First-principles data

orthorhombic Zr3InS in Cmcm, orthorhombic was studied in DFT (r2SCAN), where its bare Drude plasma energy equals 3.10 eV, its minimum Drude plasma frequency over polarization directions equals 2.37 eV, its lowest plasmon energy ħω_pl equals 16.01 eV, its solar absorptance of an opaque sample equals 46 %, its luminous transmittance of a 10 nm thick film equals 26 % and its width of the hyperbolic region equals 0.00 eV.

Within DFT (r2SCAN), BaAu2In in P63/mmc is found to have a bare Drude plasma energy of 5.25 eV, a minimum Drude plasma frequency over polarization directions of 2.62 eV, a lowest plasmon energy ħω_pl of 8.00 eV, a localized surface plasmon resonance quality factor −ε1/ε2 at 633 nm of 0.56, a solar absorptance of an opaque sample of 38 % and a luminous transmittance of a 10 nm thick film of 43 %.